Simulation summary

At the DFT (PBEsol) level, VTi2ZrSi4 in Pmm2, #25 (external pressure of 8 GPa) shows a calculated electronic band gap of 0.00 eV.